DFT results

We ran r²SCAN on neutral Ti on the Cr site (Ti_Cr) in Cr2TiO4 (C2/c) (28-site supercell) and found that its net magnetic moment of the simulation cell (spin only) is 2 μ_B and its largest on-site spin moment is 3.096 μ_B.
When the (110) surface of Ti2GaGe3 (Amm2) (7.7 Å film) is calculated with r²SCAN, the surface energy is 1.34 J/m^2.
We ran r²SCAN on a neutral Ni vacancy (next to 4 N) in RbNiC2N2Br (I4/mmm) (28-atom cell) (remark: doubtful) and found that its average outward displacement of the defect's nearest neighbors is -0.001 Å and its largest displacement of a host atom is 0.617 Å.
When neutral Cu on the vanadium site (Cu_V) in VCu5Al2 (Pmmm) (32-site supercell) is calculated with HSE12, the density of electronic states g(E) within roughly 0.4 eV on either side of the Fermi level is 0.195 states/eV per atom, the spin polarisation near the Fermi level is -7.39 % and the largest on-site spin moment is 2.498 μ_B.